Calculated properties

the acid–base equilibrium [Bi(C2HO4)(H2O)6]²⁺ ⇌ H⁺ + [Bi(C2O4)(H2O)6]⁺ in aqueous medium (ligand, in any protonation state: oxalate) was studied in ωB97M-V/C-PCM//B3LYP-D4 with no outer waters and a literature proton hydration energy (remark: the same calculation in ωB97M-V/SMD missed its lab check), where its pKa at 25 °C equals -8.7. the iridium (100) surface with adsorbed NH (surface cell area 1.19 nm²) was studied in RPBE//rev-vdW-DF2, where its mean formation energy per adsorbate (0.8 per nm², against NH3(g) and H2(g)) equals 0.27 eV, its mean formation energy per adsorbate (3.4 per nm², against NH3(g) and H2(g)) equals 0.29 eV, its mean formation energy per adsorbate (5.0 per nm², against NH3(g) and H2(g)) equals 0.47 eV, its mean formation energy per adsorbate (6.7 per nm², against NH3(g) and H2(g)) equals 0.56 eV, its mean formation energy per adsorbate (8.4 per nm², against NH3(g) and H2(g)) equals 0.61 eV and its mean formation energy per adsorbate (10.1 per nm², against NH3(g) and H2(g)) equals 0.67 eV. The etch step (*Ge)2(*GeH)Ge(SH) + H2O(g) → (*Ge)(*GeH)Ge(OH)(SH) + *GeH (H2O breaking the Ge-Ge back bond) on Ge(100)-(2×1) with one SH and one H on each dimer, all SH on the same side of the dimer row (site Ge starting with bonds to S at 2.26 Å and to Ge at 2.45, 2.46, 2.50 Å, 1.28 nm² cell) was studied in r2SCAN+rVV10, where its Ge-O distance at the transition state (a bond that the reaction forms) equals 1.90 Å, its Ge-H distance at the transition state (a bond that the reaction forms) equals 1.76 Å, its O-H distance at the transition state (a bond that the reaction breaks) equals 1.26 Å, its Ge-Ge distance at the transition state (a bond that the reaction breaks) equals 3.53 Å and its lower bound on the transition state's imaginary frequency equals 826 cm-1. Within ωB97M-V/C-PCM//B3LYP-D4, the aqueous reaction HF + GeH(GeH3)(SiH3)2 → GeF(GeH3)(SiH3)2 + H2 (undissociated molecules at 1 mol/L in pure water, no explicit solvent) (remark: checked against only a few measurements) is found to have a Gibbs energy of reaction at 25 °C of -18.7 kJ/mol. An O atom (bonded to 2 In and 1 Ga; 2.73 Å from the defect) at interstitial H (charge +1; as a hydroxyl; nearest metals Zn at 2.5 Å, In at 2.6 Å, In at 2.6 Å, In at 3.3 Å and Zn at 3.4 Å) in amorphous oxide with a metal composition of In:Ga:Zn = 4:1:1 was studied in r²SCAN (remark: not checked against measurements; a learned potential made the glass; without the cell's charged background, about 0.2 eV higher per unit of positive charge; with the core hole its sign may differ), where its initial-state O 1s binding-energy shift (relative to its element's mean in the defect-free film) equals -0.17 eV and its initial-state O 1s binding-energy shift (relative to the same atom without the defect) equals -0.09 eV. Within HSE06, a defect pair of a Mg substitutional on Al and a Zr substitutional on Al (MgAl–ZrAl) in sapphire (Al2O3) (charge +1, spin 1/2, about C1 symmetry, nucleus: Mg with 6 O at 1.89 to 2.37 Å, part of the defect, 2.37 Å from the atom with the most spin) (remark: the isotropic part lacks core polarization) is found to have an isotropic ²⁵Mg hyperfine coupling a of 1.97 MHz and an axial ²⁵Mg hyperfine coupling b (A∥ = a + 2b) of -0.39 MHz. A Si dangling bond (backed by two Si and one O) with P in place of the Si (charge 0; 0.4 Å into the Si from the interface; nearest its centre are P at 0.0 Å, O at 1.7 Å and Si at 2.3 Å) in a stack of HfO2 on (001)-oriented Si was studied in PBEsol on HSE06 geometries (remark: atoms' shifts narrowly missed their lab check; one small model of the interface), where its initial-state O 1s binding-energy shift caused by the defect (one atom 3.7 Å from the defect's centre) equals -0.01 eV, its initial-state Si 2p binding-energy shift caused by the defect (one atom 3.8 Å from the defect's centre, the lower in value of 2 sorts there) equals -0.03 eV, its initial-state Si 2p binding-energy shift caused by the defect (one atom 3.8 Å from the defect's centre, the higher in value of 2 sorts there) equals 0.03 eV, its initial-state Si 2p binding-energy shift caused by the defect (one atom 3.9 Å from the defect's centre) equals -0.01 eV, its initial-state O 1s binding-energy shift caused by the defect (one atom 4.0 Å from the defect's centre) equals 0.00 eV and its initial-state Si 2p binding-energy shift caused by the defect (mean over 2 atoms 4.0 Å from the defect's centre) equals 0.04 eV. the transition state of the gas-phase ligand exchange Nb(N(CH3)2)5 + Al(CH3)3 → Nb(N(CH3)2)4(CH3) + Al(N(CH3)2)(CH3)2 (along the singlet reaction coordinate) was studied in ωB97X-D3(BJ), where its Al-N distance (forming bond) equals 1.92 Å and its Al-N Mayer bond order (forming bond) equals 0.60. An As substitutional on Ge (AsGe) in rutile GeO2 (total spin moment of 1 μB in the 0 charge state and 0 μB in the -1 charge state) was studied in r²SCAN (remark: one charge is never the lowest (negative U); one charge would lose its carrier to a band; such energies were too low in their lab check), where its vertical photoionization energy (electron release from charge -1) equals 0.95 eV and its vertical emission energy if radiative (hole capture at charge -1) equals 1.55 eV. Within a mean-field microkinetic model on r2SCAN+rVV10//rev-vdW-DF2 (worse than guessing on published processes), MoOCl4/SiH3Cl thermal ALD of MoSi2 on Mo/Si-terminated tetragonal MoSi2(110) (doses: 10 Pa for 2 s then 100 Pa for 10 s, with 5 s purges) (remark: this model missed its lab check; some by-products' volatility is assumed; no growth of MoSi2, with solid SiO2 favoured; that may be false, as this functional puts deposition too far uphill) is found to have a net Mo growth per cycle (400 °C) of 0.00 atoms/nm² and a net Si growth per cycle (400 °C) of 0.00 atoms/nm². A Te substitutional on C (TeC) in 4H-SiC (4H structure, k site of the C sublattice, defect charge +2) was studied in r2SCAN + T-matrix (remark: not checked against measurements; the defect's scattering is probably a little low; a charged defect's resonance can depend on the cell's size), where its lowest resonant phonon-scattering frequency (sharp or broad, from the scattering phase shifts) equals 3.5 THz. Within r2SCAN+rVV10, the removal of one surface atom as WF6(g) on W(100) slab, initially bare, with F surface coverage of 20.0 atoms per square nanometre (0.80 nm² surface cell) (remark: not checked against measurements; a rebuilt layer, which a real surface needn't reach; an upper bound; r2SCAN+rVV10's magnetism here may be an artefact) is found to have a removal energy (at the easiest site found, with any ligands taken from the surface) of 0.66 eV. a Na monomer on bare GaN(10-10) was studied in transition-state theory on r2SCAN+rVV10 (remark: this method missed its lab check on barriers; the prefactor is assumed, and may be tenfold off), where its rate per path of hopping in the second easiest direction (25 °C) equals 0.0035 s⁻¹, its rate per path of hopping in the second easiest direction (100 °C) equals 5.1 s⁻¹, its rate per path of hopping in the second easiest direction (250 °C) equals 22000 s⁻¹ and its rate per path of hopping in the second easiest direction (400 °C) equals 2.5e+06 s⁻¹. an O vacancy near the interface of HfO2/SiO2 on the Si(110) substrate (in amorphous SiO2, 1.2 Å from interface 1 with the upper Si(110) face, site coordinated by 2 Si) was studied in HSE06 (remark: one site in one model), where its net spin moment (charge state +1) equals 1 μB, its shortest distance across the vacancy, Si-Si (charge state +1) equals 4.26 Å and its largest Hirshfeld spin of one atom, on Si (charge state +1) equals 0.58 μB. Within rev-vdW-DF2, the band of the skeletal bend at C bonded to three C and N (mixed with the rock of CH3 bonded to C; the highest in wavenumber of 3 such; one mode per cell) at the reacting site before the step O-SiH2(NHtBu)* + H2O → O-SiH2(OH)* + tBuNH2 (earlier: SiH2(NHtBu)2 binds at O-H and loses NHtBu as tBuNH2) on amorphous InGaZnO4 with 6.9 OH per nm² (1.2 nm² cell) (remark: such values missed their lab check in r2SCAN+rVV10; one small patch, and a learned potential made the glass) is found to have a harmonic wavenumber of 446 cm-1. the reaction Si2Cl6* → SiCl2SiCl3* + Cl* on Si-terminated CoSi2(111) precovered with 5.4 CH2CHCH2 per nm² (1.12 nm² cell) was studied in harmonic transition-state theory on RPBE//rev-vdW-DF2 (remark: the barrier may be too high, as the path starts above the reactants' lowest state; the surface itself rearranges; the layer rearranges into a higher form than its reference, and a lower one may exist; the barrier may be too low, as DFT didn't follow the whole path; may be too fast, as any rise to the separated fragments isn't counted), where its log10 of the reaction probability per collision from the gas (300 °C, if the layer doesn't block it) equals -22.7.